Calculated properties

Calculations on the (11-20) surface of Ti2GeN (space group R-3m) (9.0 Å film) with LDA yield a density of states within about 0.2 eV of the Fermi level of 0.744 states/eV per atom. With HSE06, we obtain for a (100)-oriented surface of Au5Ag2Cu (space group #139) (t_film = 10.0 Å) (remark: doubtful) a density of states within about 0.2 eV of the Fermi level of 0.236 states/eV per atom. With HISS, we obtain for a (110)-oriented surface of Ti3Ta2Ru4Co (space group #99) (t_film = 6.4 Å) a density of states within about 0.2 eV of the Fermi level of 0.517 states/eV per atom. Calculations on Ta2Rh3 (space group #43) with LDA yield a density of states within about 0.2 eV of the Fermi level of 0.701 states/eV per atom. With r2SCAN+SOC, we obtain for the (100) surface of La2SnSe5 (space group Pbam) (12.1 Å film) a density of states within about 0.2 eV of the Fermi level of 0.105 states/eV per atom. Calculations on a (100)-oriented surface of EuAgSeF (space group #129) (t_film = 10.2 Å) with r²SCAN yield a density of states within about 0.2 eV of the Fermi level of 1.369 states/eV per atom, a spin polarisation near the Fermi level of 99.17 % and a largest spin moment on one atom of 6.569 μB. With HSE06, we obtain for a slab cut parallel to the (100) plane of La3B2N4 (roughly 7 Å in thickness, outermost La sites occupied by Y) a density of states within about 0.2 eV of the Fermi level of 0.254 states/eV per atom. With LDA, we obtain for a (010)-oriented surface of TiMo6 (space group #69) (t_film = 11.1 Å) a density of states within about 0.2 eV of the Fermi level of 0.872 states/eV per atom. With PBEsol, we obtain for a (100)-oriented surface of YScCr2O8 (space group #119) (t_film = 3.5 Å) a density of states within about 0.2 eV of the Fermi level of 0.575 states/eV per atom, a spin polarisation near the Fermi level of 99.89 % and a largest spin moment on one atom of 0.878 μB. With HSE12s, we obtain for TaMoSe4 (space group #6) a density of states within about 0.2 eV of the Fermi level of 0.381 states/eV per atom. With rVV10+U, we obtain for ErCoSi2 (space group Cmcm) a density of states within about 0.2 eV of the Fermi level of 0.496 states/eV per atom, a spin polarisation near the Fermi level of 0.05 % and a largest spin moment on one atom of 3.027 μB. Calculations on a (110)-oriented surface of TiRuCoAl (space group #216) (t_film = 6.3 Å) with LDA yield a density of states within about 0.2 eV of the Fermi level of 0.792 states/eV per atom. With LDA, we obtain for the (100) surface of YAu2Al2 (space group I4/mmm) (6.1 Å film) a density of states within about 0.2 eV of the Fermi level of 0.707 states/eV per atom. Calculations on a (001)-oriented surface of NiFe2Se4 (space group #12) (t_film = 10.4 Å) with r²SCAN (remark: doubtful) yield a density of states within about 0.2 eV of the Fermi level of 0.635 states/eV per atom, a spin polarisation near the Fermi level of -24.86 % and a largest spin moment on one atom of 2.912 μB. With r2SCAN+rVV10, we obtain for VMo2CrN4 (space group #187) a density of states within about 0.2 eV of the Fermi level of 0.449 states/eV per atom. Calculations on the (11-20) surface of Hf3ZrC2Sn2 (space group P3m1) (8.3 Å film) with vdW-DF2 yield a density of states within about 0.2 eV of the Fermi level of 0.544 states/eV per atom. Calculations on a (001)-oriented surface of La2In (space group #62) (t_film = 19.5 Å) with PBEsol (remark: doubtful: the cells may differ in a second way, such as a distortion that only some of them made, so their differences needn't come from the stated change) yield a density of states within about 0.2 eV of the Fermi level of 1.169 states/eV per atom. With LDA, we obtain for a (11-20)-oriented surface of Ni2AgIn2 (space group #156) (t_film = 6.4 Å) a density of states within about 0.2 eV of the Fermi level of 0.607 states/eV per atom. With PBEsol, we obtain for BaMgIn3 (space group #119) a density of states within about 0.2 eV of the Fermi level of 0.322 states/eV per atom. With r²SCAN, we obtain for a (110)-oriented surface of MgAuIn (space group #216) (t_film = 9.1 Å) a density of states within about 0.2 eV of the Fermi level of 0.359 states/eV per atom. Calculations on a (110)-oriented surface of YZrZn2 (space group #225) (t_film = 4.8 Å) with PBEsol (remark: doubtful: the average over energy may be far from the value at the Fermi level itself, and can even change the other way) yield a density of states within about 0.2 eV of the Fermi level of 1.254 states/eV per atom. With vdW-DF3-opt1, we obtain for Pd2AuTe6 (space group P-31m) a density of states within about 0.2 eV of the Fermi level of 0.551 states/eV per atom. Calculations on a slab cut parallel to the (110) plane of Pd8In (~12 Å thick ({100} of the parent cubic lattice), outermost Pd replaced by Pt) with SCAN+rVV10 (remark: doubtful) yield a density of states within about 0.2 eV of the Fermi level of 1.234 states/eV per atom. Calculations on a (11-20)-oriented surface of LaPtPdIn (space group #187) (t_film = 4.6 Å) with r²SCAN yield a density of states within about 0.2 eV of the Fermi level of 0.452 states/eV per atom. With AM05, we obtain for Sc2MnRh3 (space group P-3m1) a density of states within about 0.2 eV of the Fermi level of 0.292 states/eV per atom, a spin polarisation near the Fermi level of 22.26 % and a largest spin moment on one atom of 3.835 μB. Calculations on the (010) surface of Fe5As (space group Cmmm) (17.8 Å film) with HSE12s yield a density of states within about 0.2 eV of the Fermi level of 0.328 states/eV per atom, a spin polarisation near the Fermi level of -37.56 % and a largest spin moment on one atom of 3.384 μB. With LDA, we obtain for V2Al3 (space group #83) a density of states within about 0.2 eV of the Fermi level of 0.720 states/eV per atom. With rev-vdW-DF2, we obtain for the (11-20) surface of Hf2ZrTiN4 (space group R-3m) (7.9 Å film) a density of states within about 0.2 eV of the Fermi level of 0.536 states/eV per atom. With PBEsol, we obtain for CaMgSb (space group I4/mmm) a density of states within about 0.2 eV of the Fermi level of 0.262 states/eV per atom, a shear modulus (Hill average) of 30.52 GPa, a Young's modulus (Hill average) of 74.96 GPa, an elastic constant C11 of 84.89 GPa, an elastic constant C12 of 38.87 GPa and an elastic constant C13 of 16.97 GPa. Calculations on the (101) surface of GdFe2B2 (space group I4/mmm) (10.0 Å film) with HSEsol yield a density of states within about 0.2 eV of the Fermi level of 0.252 states/eV per atom, a spin polarisation near the Fermi level of 22.84 % and a largest spin moment on one atom of 7.107 μB. With PBEsol, we obtain for a (110)-oriented surface of LiBi (space group #123) (t_film = 21.3 Å) a density of states within about 0.2 eV of the Fermi level of 0.285 states/eV per atom. With HSE12s, we obtain for a (101)-oriented surface of HfPd5In4 (space group #123) (t_film = 9.7 Å) a density of states within about 0.2 eV of the Fermi level of 0.423 states/eV per atom.